Hf4In3Ti [No. 123] / DFT (r2SCAN) / Re(ε) at 633 nm: 2.8 / absorptive part ε2 of the complex permittivity for 633 nm light: 17
platinum silicide [No. 140] / DFT (r2SCAN) / Re(ε) at 633 nm: 9.3 / absorptive part ε2 of the complex permittivity for 633 nm light: 3.4
LaOY2Zr [No. 123] / DFT (r2SCAN) / Re(ε) at 633 nm: -7.1 / absorptive part ε2 of the complex permittivity for 633 nm light: 18
ScRu4Sn3 [I4/mmm] / DFT (r2SCAN) / Re(ε) at 633 nm: 11 / absorptive part ε2 of the complex permittivity for 633 nm light: 19
scandium disilicide [No. 63] / DFT (r2SCAN) / Re(ε) at 633 nm: -0.73 / absorptive part ε2 of the complex permittivity for 633 nm light: 21
Cr3AsN [I4/mcm] / DFT (r2SCAN) / Re(ε) at 633 nm: 3.5 / absorptive part ε2 of the complex permittivity for 633 nm light: 19
LaMg10Sr [No. 47] / DFT (r2SCAN) / Re(ε) at 633 nm: -13 / absorptive part ε2 of the complex permittivity for 633 nm light: 18
C2MoSc [No. 166] / DFT (r2SCAN) / Re(ε) at 633 nm: 8.5 / absorptive part ε2 of the complex permittivity for 633 nm light: 18
Ag2As2La [No. 139] / DFT (r2SCAN) / Re(ε) at 633 nm: 6.7 / absorptive part ε2 of the complex permittivity for 633 nm light: 13
B3Rh7 [No. 186] / DFT (r2SCAN) / Re(ε) at 633 nm: -12 / absorptive part ε2 of the complex permittivity for 633 nm light: 23
Au4Ge3Sr2Zn [No. 115] / DFT (r2SCAN) / Re(ε) at 633 nm: 1.2 / absorptive part ε2 of the complex permittivity for 633 nm light: 17
YZr2Zn [Immm] / DFT (r2SCAN) / Re(ε) at 633 nm: -0.35 / absorptive part ε2 of the complex permittivity for 633 nm light: 22
CeSn3 [Pm-3m] / DFT (r2SCAN) / Re(ε) at 633 nm: -15 / absorptive part ε2 of the complex permittivity for 633 nm light: 27
BaPPd [No. 198] / DFT (r2SCAN) / Re(ε) at 633 nm: 7.0 / absorptive part ε2 of the complex permittivity for 633 nm light: 18
La2Pd2Bi [P4/mbm] / r2SCAN+rVV10 / Re(ε) at 633 nm: 1.7 / absorptive part ε2 of the complex permittivity for 633 nm light: 16
B3CoMo3 [No. 63] / DFT (r2SCAN) / Re(ε) at 633 nm: -2.8 / absorptive part ε2 of the complex permittivity for 633 nm light: 30